According to HSE06 hybrid DFT, brookite (titanium dioxide) (+1% biaxial strain in the (001) plane) has a theoretical minimum vertical band gap of 3.862 eV. In the lab, unstrained TiO2 (brookite, Pbca) shows a band gap of 3.0 eV.
According to r2SCAN meta-GGA, HfTi3Se5O3 [Pmm2, No. 25] (remark: doubtful: it includes the strain energy of another functional's geometry) has an E_form of -1.88 eV per atom.